Simulation summary

orthorhombic AgBa2Ga3 in Fmmm, Rb_{Ba} defect (next to 2 Ag and 10 Ga), substituted fraction x = 1/8 by DFT-PBEsol → substitutional energy 1.60 eV
trigonal Cr2N5TiW2 in P3m1, B_{N} defect (site 1 of 5), substituted fraction x = 1/20 by DFT-PBEsol (remark: doubtful) → substitutional energy 0.00 eV
CoTe in P4/nmm, Ga substituting for Co, 1 in 16 by r²SCAN+rVV10 → substitutional energy 0.04 eV
orthorhombic IrPtSi4 in Fddd, Ga_{Si} defect, substituted fraction x = 1/16 by DFT-PBEsol → substitutional energy 0.14 eV
triclinic Cl8NW2 in P-1, C_{N} defect, substituted fraction x = 1/4 by DFT (LDA) (remark: doubtful: it includes the strain energy of another functional's geometry) → substitutional energy 3.13 eV
A15 IrNb3, Na_{Nb} defect, substituted fraction x = 1/24 by r²SCAN+SOC (remark: doubtful) → substitutional energy 3.20 eV
tetragonal AlPtRuTi in P4mm, Zr_{Ti} defect, substituted fraction x = 1/8 by rev-vdW-DF2 (remark: doubtful: it includes the strain energy of another functional's geometry) → substitutional energy 0.31 eV
epsilon-tricobalt nitride, As_{N} defect, substituted fraction x = 1/6 by MACE-MPA-0 (machine-learned potential) → substitutional energy 1.35 eV
2H-WS2 in P63/mmc, Si substituting for S, 1 in 16 by MACE-MPA-0 (machine-learned potential) (remark: doubtful: it includes the strain energy of another functional's geometry) → substitutional energy 2.86 eV
Pt2CuAl in P4/mmm, Ni substituting for Al, 1 in 8 by PET-OMat-S (machine-learned potential) → substitutional energy 2.24 eV
cubic indium germanate in Fd-3m, Y_{In} defect, substituted fraction x = 1/8 by DFT-r2SCAN → substitutional energy -5.56 eV
monoclinic AsIn3PSb in Pm, Si_{As} defect (site 1 of 2), substituted fraction x = 1/4 by DFT-PBEsol → substitutional energy 1.19 eV
tetragonal MoPd2 in I4/mmm, Cu_{Pd} defect, substituted fraction x = 1/18 by MACE-MPA-0 (machine-learned potential) → substitutional energy 0.41 eV
Rh3In in I4/mmm, Tl substituting for In, 1 in 8 by r²SCAN+SOC (remark: doubtful: it includes the strain energy of another functional's geometry) → substitutional energy 1.23 eV
rhombohedral GeMgO6Sn2 in R3, Pb_{Sn} defect (site 2 of 2), substituted fraction x = 1/8 by DFT-PBEsol → substitutional energy 2.53 eV
monoclinic Bi3MnRh in C2/m, Zn_{Mn} defect (10-fold site), substituted fraction x = 1/6 by DFT-r2SCAN → substitutional energy -0.10 eV